Q: What does r²SCAN give for the Ni(Rh) defect in RhAsS (space group No. 29) (1 in 8)?
A: The cell length a is 5.799 Å, the lattice parameter b is 5.810 Å, the unit-cell edge length c is 5.791 Å, the mean dopant–neighbour distance over the 6 closest atoms is 2.403 Å and the ΔV_atom/V_atom is -0.441 %.

Q: What does rVV10 give for the vanadium tin platinum selenide VSnPt2Se8 (space group No. 12)?
A: The cell length a is 13.18 Å, the lattice parameter b is 7.678 Å, the unit-cell edge length c is 5.455 Å, the theoretical density is 7.170 g/cm^3, the ⟨dNN⟩ is 2.580 Å and the β (conventional cell) is 90.51 deg.

Q: What does r²SCAN give for the Sr(Ca) defect in calcium lanthanum palladium phosphide CaLaPd5P2 (space group No. 123) (1 in 4)?
A: The cell length a is 4.240 Å, the unit-cell edge length c is 8.760 Å, the mean dopant–neighbour distance over the 12 closest atoms is 3.008 Å and the ΔV_atom/V_atom is 1.022 %.

Task: estimate the r²SCAN result for Te substituting for Sb (site 3 of 3) in Ga7AsSb6 (space group Imm2) (1 in 12).
Answer: cell length a 4.317 Å, lattice parameter b 30.21 Å, unit-cell edge length c 6.083 Å, mean dopant–neighbour distance over the 4 closest atoms 2.751 Å and ΔV_atom/V_atom 1.569 %

Task: estimate the GGA-PBEsol result for SrAuIn2Ge (space group I4mm).
Answer: cell length a 4.517 Å and unit-cell edge length c 11.80 Å

Task: estimate the r²SCAN result for the Sn(B) defect in cubic boron monoarsenide (1 in 27).
Answer: cell length a 4.840 Å, mean dopant–neighbour distance over the 4 closest atoms 2.427 Å and ΔV_atom/V_atom 3.381 %

Q: What does r²SCAN give for RbNaHgF6 (space group P312)?
A: The cell length a is 5.833 Å, the unit-cell edge length c is 5.912 Å, the theoretical density is 4.033 g/cm^3 and the ⟨dNN⟩ is 2.184 Å.

Q: What does r²SCAN give for the silver mercury indium sulfide AgHg2InS4 (space group No. 8)?
A: The cell length a is 15.21 Å, the lattice parameter b is 4.147 Å and the unit-cell edge length c is 7.212 Å.

Task: estimate the r²SCAN result for the Mg(Ti) defect (site 1 of 3) in zirconium titanium platinum silicide ZrTi3Pt4Si4 (space group No. 6) (1 in 6).
Answer: cell length a 6.414 Å, lattice parameter b 3.861 Å, unit-cell edge length c 7.419 Å, mean dopant–neighbour distance over the 15 closest atoms 2.991 Å and ΔV_atom/V_atom 0.932 %

Q: What does GGA-PBEsol give for Li substituting for Zn (8-fold site) in Gd2Zn6Ge3 (space group P-62m) (16.7% Li)?
A: The cell length a is 7.447 Å, the unit-cell edge length c is 4.013 Å, the mean dopant–neighbour distance over the 8 closest atoms is 2.589 Å and the ΔV_atom/V_atom is -0.423 %.

Task: estimate the r2SCAN+D3(BJ) result for NbWS3Te (space group No. 6).
Answer: cell length a 5.789 Å, lattice parameter b 3.348 Å and unit-cell edge length c 6.611 Å

Task: estimate the r²SCAN result for ordered Sr0.5Ca2.5Mg2 (space group No. 123).
Answer: cell length a 3.987 Å, unit-cell edge length c 22.00 Å, theoretical density 1.830 g/cm^3, ⟨dNN⟩ 3.498 Å and smallest interatomic separation 3.439 Å

Task: estimate the r²SCAN result for CdGa2Se2Te2 (space group No. 1).
Answer: cell length a 5.993 Å, lattice parameter b 6.059 Å and unit-cell edge length c 7.007 Å

Q: What does HSE give for ScAuSnS2Se (space group Cmcm)?
A: The cell length a is 3.872 Å, the lattice parameter b is 14.30 Å, the unit-cell edge length c is 10.23 Å, the theoretical density is 5.906 g/cm^3, the ⟨dNN⟩ is 2.512 Å and the smallest interatomic separation is 2.347 Å.

Q: What does r²SCAN give for the Pd(Ir) defect in barium iridium tin germanide BaIrSnGe (space group No. 129) (1 in 8)?
A: The cell length a is 4.216 Å, the unit-cell edge length c is 12.17 Å, the mean dopant–neighbour distance over the 4 closest atoms is 2.512 Å and the ΔV_atom/V_atom is -0.009 %.

Q: What does r²SCAN give for CsGaP (space group Immm)?
A: The cell length a is 3.846 Å, the lattice parameter b is 9.637 Å and the unit-cell edge length c is 10.71 Å.